Computed values

a shorted capacitor of wurtzite Al0.67Sc0.33N (0001) between Al(111) electrodes, 8 cation planes thick, ordered alloy with zigzag chains of the rarer cation, fcc Al strained to fit the film, abrupt single-domain model, polarized from bottom to top, with one N vacancy in the layer of cation plane 6 from the bottom, one per 55 Å², neutral cell / LDA on r2SCAN+rVV10 geometries (remark: not checked against measurements; an electrode reconstructed) / formation energy of a vacancy with respect to N2 at 0 K, without correction: 4.79 eV